Compound & Space group & Functional & Remark & Mean electron mass [m_e] \\
\hline
Al₂GaScN₄ & Cmmm & r2SCAN+rVV10 & - & 0.55 \\
ScSr₂O₃H & I4mm & PBEsol & doubtful & 2.11 \\
PtSnZrS₄Se₂ & Cm & rVV10 & doubtful: the gap is so narrow that the bands may be inverted & 0.64 \\
Li₂Na₄PSb & Amm2 & HSE12s & - & 0.15 \\
Sr₅CaAs₄ & P3̄m1 & HSE06 & doubtful & 0.49 \\
Ga₄BP₅ & I4̄m2 & EV93 & - & 0.45 \\
GaSc₄N₅ & R3̄m & r2SCAN & - & 0.34 \\
Li2Bi2O2SSe & P4mm & HSE06+D3(BJ) & - & 0.27 \\
Au₂Cs₄PSb & Amm2 & r2SCAN & - & 0.47 \\
magnesium tantalate (MgTa₂O₆) & Amm2 & PBEsol+U & doubtful & 1.48 \\
Li2TlSbBr6 & R-3 & PBEsol & doubtful & 0.58 \\
SnPSe & Immm & HSE06 & - & 0.38 \\
Cs2BaSrF6 & Fm-3m & r2SCAN & - & 0.48 \\
BeCd₂SeTe₂ & Imm2 & PBEsol & - & 0.10 \\
Sn₂ZrS₆ & C2/m & r2SCAN+D3(BJ) & - & 0.82 \\
KAgGa2S4 & I-42m & mBEEF & - & 0.24 \\
GaTaF₆ & Fm3̄m & HSE06 & - & 2.74 \\
Ga₂CaS₂Te₂ & C2 & LDA & - & 0.39 \\
Al₄NP₂As & R3m & MGGAC & - & 0.25 \\
Li₆OTe₂ & P3̄m1 & HSE06 & - & 0.64 \\
K2SrMgBi2 & P-4m2 & r2SCAN & - & 0.12 \\
SnPb₂STe₂ & P3̄m1 & SCAN & - & 0.14 \\
GaInAlAsP₂ & C222₁ & r2SCAN & - & 0.16 \\
Zn₄HgS₅ & I4̄m2 & r2SCAN & - & 0.18 \\
Zn₅Be₃S₈ & P3m1 & r2SCAN & - & 0.28 \\
Cu₂LiTlBr₄ & I222 & r2SCAN & - & 1.03 \\
AlLuCO & R3̄m & r2SCAN & - & 0.37 \\
TaGaBa₂O₆ & Fm3̄m & HSE06 & - & 1.11 \\
ZnCd₅Se₃Te₃ & P3m1 & r2SCAN+D4 & - & 0.10 \\
AlZn₂AgO₄ & I4̄2m & HSE06 & - & 0.30 \\
Li₂RbSb & R3m & WC & - & 0.16 \\
MgSnAs2 & Pna21 & r2SCAN+D3(BJ) & - & 0.10 \\